DFT results

* Hg3ZnTe4 in Amm2, at 4 GPa: Stillinger-Weber (force field) (remark: without LO-TO splitting) highest-frequency Γ mode without LO–TO splitting 274 cm^-1
* Ta2Co3Cu in R-3m: HSE12 (remark: without LO-TO splitting) highest-frequency Γ mode without LO–TO splitting 429 cm^-1
* SrCa₅Te₆ in #12: HSE06 (remark: without LO-TO splitting) highest-frequency Γ mode without LO–TO splitting 214 cm^-1
* δ1-MoN, +2.4% shear strain between [11-20] and [0001]: PET-OMat-S (machine-learned potential) (remark: without LO-TO splitting) highest-frequency Γ mode without LO–TO splitting 450 cm^-1
* HfTi₂Ru₃Al₆ in #44: PET-OMat-S (machine-learned potential) (remark: without LO-TO splitting) highest-frequency Γ mode without LO–TO splitting 391 cm^-1
* Y₆BiO₁₂ in #148, -4.5% biaxial strain in the (11-20) plane: MACE-MPA-0 (machine-learned potential) (remark: without LO-TO splitting) highest-frequency Γ mode without LO–TO splitting 652 cm^-1
* Co8SnGe in C2/m: MACE-MPA-0 (machine-learned potential) (remark: without LO-TO splitting) highest-frequency Γ mode without LO–TO splitting 240 cm^-1
* SrCaPt₂Ga₂ in #164: MACE-MPA-0 (machine-learned potential) (remark: without LO-TO splitting) highest-frequency Γ mode without LO–TO splitting 182 cm^-1
* MoN₂ in #187, -3% biaxial strain in the (0001) plane: r²SCAN (remark: without LO-TO splitting) highest-frequency Γ mode without LO–TO splitting 1118 cm^-1
* FeVF₆ in #225, on the lattice of FeNbF6: PBEsol (remark: doubtful: the cells may be in different spin or electronic states, so their differences needn't come from the stated change; without LO-TO splitting) highest-frequency Γ mode without LO–TO splitting 414 cm^-1
* BaCdO2 in P3121: MACE-MPA-0 (machine-learned potential) (remark: without LO-TO splitting) highest-frequency Γ mode without LO–TO splitting 497 cm^-1
* SrAu₂Si₂ in #139: optPBE-vdW (remark: doubtful; without LO-TO splitting) highest-frequency Γ mode without LO–TO splitting 363 cm^-1
* B3 MgTe, +2% uniaxial strain along [001]: PBEsol+D3(BJ)-ATM (remark: without LO-TO splitting) highest-frequency Γ mode without LO–TO splitting 252 cm^-1 [measured: unstrained MgTe (phase not stated): zone-centre TO phonon 235 cm⁻¹ (300 K, Raman spectroscopy)]
* CsHS in #11: PBEsol (remark: without LO-TO splitting) highest-frequency Γ mode without LO–TO splitting 2571 cm^-1
* LaCu₂Al₃ in #191: AM05 (remark: without LO-TO splitting) highest-frequency Γ mode without LO–TO splitting 438 cm^-1
* MgTiCuZn in #216, +3% biaxial strain in the (110) plane: PBEsol (remark: without LO-TO splitting) highest-frequency Γ mode without LO–TO splitting 291 cm^-1
* YOsGe3 in I4mm: HSE06 (remark: without LO-TO splitting) highest-frequency Γ mode without LO–TO splitting 297 cm^-1
* CuSnAs in P63mc: HSE06 (remark: without LO-TO splitting) highest-frequency Γ mode without LO–TO splitting 220 cm^-1
* ZrAl2Si in Cmcm: HSE06 (remark: without LO-TO splitting) highest-frequency Γ mode without LO–TO splitting 386 cm^-1
* Ca₂BiInS₅ in #36: PBEsol (remark: without LO-TO splitting) highest-frequency Γ mode without LO–TO splitting 367 cm^-1
* TiAu₄ in #87: MACE-MPA-0 (machine-learned potential) (remark: without LO-TO splitting) highest-frequency Γ mode without LO–TO splitting 177 cm^-1
* Ga3AlPAs3 in R3m: PET-OMAD-S (machine-learned potential) (remark: without LO-TO splitting) highest-frequency Γ mode without LO–TO splitting 368 cm^-1
* LuAlTa₂O₈ in #65: PBEsol (remark: without LO-TO splitting) highest-frequency Γ mode without LO–TO splitting 818 cm^-1
* Rb₂MoCl₄Br₂ in #139, on the lattice of Cs2MoCl4Br2: r²SCAN (remark: without LO-TO splitting) highest-frequency Γ mode without LO–TO splitting 318 cm^-1